Simulation summary

Formula & Space group & Functional & Energy of formation [eV per atom] \\
\hline
Pd$_{2}$MnLiO$_{4}$ & Cccm & r²SCAN+U & -1.37 \\
CrAlCoO$_{4}$ & Imma & r²SCAN+U & -2.48 \\
CrTh$_{2}$ReN$_{6}$ & Fm$\bar{3}$m, No. 225 & r2SCAN & -1.06 \\
Co$_{22}$Lu$_{6}$P & Fm$\bar{3}$m & r2SCAN & -0.20 \\